Relaxed structures from a DFT study of the recoil ejection of H from the surface of initially bare Mo(110), then modified (added H: 21.5 per nm²)

They can include metastable forms, forms that only their symmetry keeps from distorting, and reference structures, such as a clean host or a free molecule. Many lattices were held, and may come from another functional. Learned potentials proposed many of the starting structures, and made any amorphous part.

A slab (18 H and 60 Mo atoms), relaxed in r2SCAN with the first 24 atoms held:
78
Lattice="10.4275 0 0 -3.7918 8.0437 0 0 0 24.2" pbc="T T F"
Mo 1.422 0.67 2
Mo 6.636 0.67 2
Mo -0.948 2.011 2
Mo 4.266 2.011 2
Mo 1.896 3.352 2
Mo 7.11 3.352 2
Mo -0.474 4.692 2
Mo 4.74 4.692 2
Mo -2.844 6.033 2
Mo 2.37 6.033 2
Mo 0 7.373 2
Mo 5.214 7.373 2
Mo 0 0 4.223
Mo 5.214 0 4.223
Mo 2.844 1.341 4.223
Mo 8.058 1.341 4.223
Mo 0.474 2.681 4.223
Mo 5.688 2.681 4.223
Mo -1.896 4.022 4.223
Mo 3.318 4.022 4.223
Mo 0.948 5.363 4.223
Mo 6.162 5.363 4.223
Mo -1.422 6.703 4.223
Mo 3.792 6.703 4.223
Mo 6.636 0.67 6.433
Mo 1.896 3.352 6.433
Mo -2.844 6.033 6.433
Mo 1.422 0.67 6.455
Mo -0.948 2.011 6.459
Mo 4.266 2.011 6.456
Mo 7.11 3.352 6.455
Mo -0.474 4.692 6.456
Mo 4.74 4.692 6.459
Mo 2.37 6.033 6.455
Mo 0 7.374 6.459
Mo 5.214 7.373 6.456
Mo 8.06 1.343 8.695
Mo 2.826 1.382 8.675
Mo 5.706 2.64 8.675
Mo 0.471 2.679 8.695
Mo 3.32 4.025 8.695
Mo -1.914 4.063 8.675
Mo 0.966 5.321 8.675
Mo 6.159 5.36 8.695
Mo -1.419 6.706 8.695
Mo 3.774 6.745 8.675
Mo -3.773 8.003 8.675
Mo 1.419 8.041 8.695
Mo -0.947 2.011 10.722
Mo 4.741 4.693 10.722
Mo 0.001 7.374 10.722
Mo 1.421 0.67 10.909
Mo 4.265 2.011 10.901
Mo 7.109 3.351 10.909
Mo -0.475 4.692 10.901
Mo 2.369 6.032 10.909
Mo 5.213 7.373 10.901
Mo 6.637 0.671 11.042
Mo 1.897 3.352 11.042
Mo -2.843 6.033 11.042
H -0.272 0.58 11.802
H 3.114 0.761 11.802
H 5.416 3.261 11.802
H 8.802 3.442 11.802
H 0.676 5.942 11.802
H 4.062 6.123 11.802
H 8.069 0.237 12.215
H 5.2 1.103 12.213
H 1.312 1.973 12.213
H 7.217 2.049 12.215
H 3.329 2.918 12.215
H 0.461 3.784 12.213
H 2.477 4.73 12.215
H 7 4.655 12.213
H -1.41 5.599 12.215
H 6.148 6.465 12.213
H 2.26 7.336 12.213
H -2.263 7.411 12.215
